DFT results

r²SCAN predicts that substitutional N at the O site in amorphous InGaZnO4 (charge +1, as N bonded to an O, with O bonded to In at 2.15 Å, In at 2.57 Å, and N bonded to Ga at 1.93 Å, In at 2.10 Å, In at 2.24 Å) (remark: a learned potential made the glass; the holes would rather be in the valence band) has a O-N bond length of 1.533 Å, a highest harmonic wavenumber of the defect's atoms, with the host held of 783 cm-1, a Bader charge of that O of -0.87 e and a Bader charge of that N of -0.94 e.

r²SCAN predicts that N on O's site in amorphous In-Ga-Zn oxide (In:Ga:Zn = 1:2:1) (charge +1, as N bonded to an O, with O bonded to In at 2.17 Å, In at 2.18 Å, In at 2.59 Å, and N bonded to Ga at 1.94 Å, In at 2.12 Å, Zn at 2.28 Å) (remark: a learned potential made the glass) has a O-N bond length of 1.572 Å, a highest harmonic wavenumber of the defect's atoms, with the host held of 734 cm-1, a Bader charge of that O of -0.87 e and a Bader charge of that N of -0.93 e.

r²SCAN gives one N atom replacing one O atom in amorphous In-Ga oxide (In:Ga atomic ratio 1:1) (charge +1, as N bonded to an O, with O bonded to Ga at 1.95 Å, In at 2.17 Å, and N bonded to Ga at 1.91 Å, Ga at 1.93 Å, In at 2.18 Å) (remark: a learned potential made the glass) a O-N bond length of 1.570 Å, a highest harmonic wavenumber of the defect's atoms, with the host held of 781 cm-1, a Bader charge of that O of -0.85 e and a Bader charge of that N of -1.00 e.

r²SCAN predicts that one N atom replacing one O atom in amorphous In-Zn oxide (In:Zn atomic ratio 5:1) (charge +1, as N bonded to an O, with O bonded to In at 2.18 Å, Zn at 2.21 Å, In at 2.32 Å, and N bonded to In at 2.09 Å, In at 2.14 Å, In at 2.17 Å) (remark: a learned potential made the glass) has a O-N bond length of 1.502 Å, a highest harmonic wavenumber of the defect's atoms, with the host held of 815 cm-1, a Bader charge of that O of -0.90 e and a Bader charge of that N of -0.85 e.

r²SCAN gives N on O's site in amorphous In-Ga-Zn oxide (In:Ga:Zn = 1:1:4) (charge +1, as N bonded to an O, with O bonded to Zn at 2.04 Å, In at 2.09 Å, and N bonded to Zn at 1.88 Å, Zn at 1.90 Å, Zn at 2.04 Å) (remark: a learned potential made the glass) a O-N bond length of 1.531 Å, a highest harmonic wavenumber of the defect's atoms, with the host held of 761 cm-1, a Bader charge of that O of -0.89 e and a Bader charge of that N of -0.87 e.

r²SCAN gives one N atom replacing one O atom in amorphous Ga-Zn oxide (Ga:Zn atomic ratio 2:1) (charge +1, as N bonded to an O, with O bonded to Ga at 1.91 Å, Ga at 2.08 Å, and N bonded to Ga at 1.87 Å, Ga at 1.98 Å, Zn at 2.00 Å) (remark: a learned potential made the glass) a O-N bond length of 1.488 Å, a highest harmonic wavenumber of the defect's atoms, with the host held of 902 cm-1, a Bader charge of that O of -0.93 e and a Bader charge of that N of -0.92 e.

r²SCAN predicts that the N_O defect in a-In-Ga-Zn-O with a cation ratio of In:Ga:Zn = 1:1:2 (charge +1, as N bonded to an O, with O bonded to Zn at 2.11 Å, In at 2.23 Å, Zn at 2.41 Å, and N bonded to Zn at 2.03 Å, Zn at 2.10 Å, In at 2.18 Å) (remark: a learned potential made the glass) has a O-N bond length of 1.543 Å, a highest harmonic wavenumber of the defect's atoms, with the host held of 709 cm-1, a Bader charge of that O of -0.91 e and a Bader charge of that N of -0.85 e.

r²SCAN gives one N atom replacing one O atom in amorphous In-Ga oxide (In:Ga atomic ratio 3:1) (charge +1, as N bonded to an O, with O bonded to Ga at 2.01 Å, In at 2.15 Å, and N bonded to Ga at 1.92 Å, Ga at 2.05 Å, In at 2.22 Å) (remark: a learned potential made the glass) a O-N bond length of 1.507 Å, a highest harmonic wavenumber of the defect's atoms, with the host held of 811 cm-1, a Bader charge of that O of -0.90 e and a Bader charge of that N of -0.92 e.